Simulation summary

SCAN predicts that orthorhombic sodium aurate [Cmcm, orthorhombic] has a calculated band-gap energy of 1.70 eV.